At the r2SCAN+rVV10 level, the F-43m CdSe(111)A/R-3m Bi2Se3(0001) interface shows a work of separation (WoS) of 0.378 J/m^2 and a shortest film–substrate distance of 3.01 angstrom.